Calculated properties

* WSnS4 in Cm, sheet, 1 layer: rMS-RPBEl work function 5.82 eV
* hexagonal ZrPo in P63/mmc, #194, (10-10)-oriented surface, 16.3 Å thin film: GGA-PBEsol work function 3.60 eV
* trigonal SrMgAu2Ge2 in P-3m1, #164, (11-20)-oriented surface, 11.1 Å thin film: r2SCAN+SOC work function 3.91 eV
* rhombohedral Mo3Co3Al2 in R32, #155, (10-10)-oriented surface, 10.0 Å thin film: r²SCAN work function 4.56 eV
* PdNiGe in P-62m, (10-10) surface, 21.5 Å film: r²SCAN work function 4.65 eV
* rhombohedral Mg4PtSi2 in R-3m, #166, (11-20)-oriented surface, 8.8 Å thin film: r²SCAN work function 3.92 eV
* monoclinic IrNiSe4 in C2/m, #12, 2D form, 3L: HSEsol work function 5.73 eV
* monoclinic Mn2Ag2AsS6 in C2/m, #12, (110)-oriented surface, 10.1 Å thin film: r²SCAN (remark: not the ground state; doubtful) work function 4.97 eV
* LaIr2Al2, thin film exposing the (100) face, thickness ≈ 8 Å, indices referred to the ordered cell, Ga substituted for the outermost Al: r²SCAN work function 3.95 eV
* Mg2ZrTi in P4mm, (110) surface, 4.2 Å film: DFT-LDA work function 3.66 eV
* orthorhombic zirconium monogermanide in Cmcm, #63, (010)-oriented surface, 10.1 Å thin film: GAM work function 3.26 eV
* TiMo2S5Se, Br at the S position (site 1 of 5) in a sheet, 1 out of 15: HSE (remark: doubtful) work function 5.81 eV
* rhombohedral La2CuAl6Si4 in R-3m, #166, (10-11)-oriented surface, 10.8 Å thin film: WC work function 3.29 eV
* tetragonal V3B2 in P4/mbm, #127, (100)-oriented surface, 8.5 Å thin film: DFT-LDA work function 4.48 eV
* tetragonal La2AuGe in P4/mmm, #123, (110)-oriented surface, 10.3 Å thin film: BEEF-vdW work function 3.54 eV
* tetragonal SrRh2Al2 in P4/nmm, #129, (100)-oriented surface, 6.5 Å thin film: DFT-LDA work function 3.51 eV